## Fe2Co4AlGaC2 in I4/mmm, no. 139
PBEsol results
remark: doubtful: the cell and its end members may not have kept one structure
ΔE_mix vs. P4/mmm FeCo2AlC and P4/mmm FeCo2GaC: 1.447 meV/atom